Simulation summary

According to PBEsol (partly with r2SCAN force constants) + T-matrix and Boltzmann transport, Hf on Zn's site in wurtzite ZnO (P63mc) (charge +2, no free-carrier scattering, 1e20 defects/cm³) (remark: the same calculation in r2SCAN missed its lab check on dopants that give free carriers; the defect's scattering is probably a little low; the change in the bonds probably reaches beyond the atoms calculated; the longest shear waves are probably too slow) has a mean defect scattering rate of 0.5 THz phonons of 0.61 ns⁻¹ and a mean defect scattering rate of 1 THz phonons of 14 ns⁻¹. At the GGA-PBEsol level, anatase TiO2 with 1 C for Ti in 8 formula units (stress-free, space group P1) (remark: not checked against measurements) shows a lowest Γ-point optical phonon frequency (24-atom cell, no LO-TO splitting) of 56 1/cm and a frequency of the hardest optical Γ mode in the 24-atom cell with no LO-TO correction of 1517 1/cm. According to transition-state theory on CCSD(T)//PBE0-D3(BJ), the gas-phase reaction SbH2(NEtMe) → SbH3 + MeN=CHMe (remark: not checked against measurements) has a log10 k_uni (s⁻¹) in the high-pressure limit at 200 °C of -16.0, a log10 k_uni (s⁻¹) in the high-pressure limit at 300 °C of -10.8 and a log10 k_uni (s⁻¹) in the high-pressure limit at 400 °C of -7.2. According to r²SCAN, an O atom (bonded to 3 In; 3.17 Å from the defect) at an O vacancy holding two H (charge 0; as two H on metals; the missing O was bonded to 2 In, 1 Ga and 1 Zn; nearest metals Ga at 1.8 Å, In at 2.2 Å, In at 2.3 Å, Zn at 2.3 Å and In at 3.6 Å) in a-InGaZnO4 obtained at a quenching rate of 270 K ps⁻¹ (remark: not checked against measurements; a learned potential made the glass; with the core hole its sign may differ) has an O 1s BE shift (initial state only) vs. mean O BE of the defect-free film of -0.52 eV and an initial-state ΔBE(O 1s) vs. the same atom without the defect of 0.06 eV.